Calculated properties

compound  system  functional  remark  result
NiAl deposition on Al-terminated NiAl(100) by thermal ALD with alternating exposures to first NiCl2 and then AlH3(N(CH3)3)  doses: 10 Pa for 2 s then 100 Pa for 10 s, with 5 s purges  a mean-field microkinetic model on RPBE//rev-vdW-DF2 (worse than guessing on published processes)  this model missed its lab check; growth may be false or begin too cold, as the functionals may put it too far downhill; growth from the precursor alone may be false; saturation is unsure, as dense layers rebuild the surface; the cycles deposit an excess of the co-reactant's metal, off the film's composition; the amount may depend on the film's assumed reach; the co-reactant alone keeps depositing its own metal  net growth per cycle of aluminum at a deposition temperature of 100 °C 880 atoms/nm²; net growth per cycle of nickel at a deposition temperature of 100 °C 26 atoms/nm²
thermal ALD of Ni2Al3 on Al-terminated Ni2Al3(10-11) from Ni(iPr-dad)2, then Al(CH3)3, then H2  doses: 10 Pa for 2 s then 100 Pa for 10 s then 100 Pa for 10 s, with 5 s purges, iPr-dad: 1,4-diisopropyl-1,4-diazabutadiene  a mean-field microkinetic model on r²SCAN+rVV10//rev-vdW-DF2 (worse than guessing on published processes)  this model missed its lab check; the precursor already loosens a ligand as it lands; the model has no sink for the precursor's carbon, so any that stays limits growth; saturation is unsure, as dense layers rebuild the surface; no growth of Ni2Al3, with solid AlN favoured; that may be false, as this functional puts deposition too far uphill; the co-reactant alone keeps depositing its own metal  net growth per cycle of aluminum at a deposition temperature of 300 °C 0.77 atoms/nm²; net growth per cycle of nickel at a deposition temperature of 300 °C 0.00 atoms/nm²